Simulation summary

Q: What does DFT-r2SCAN give for Mg2GeSiAs4 (I-4, tetragonal) (on the lattice of Mg2SnSiAs4)?
A: The static dielectric constant is 12.2.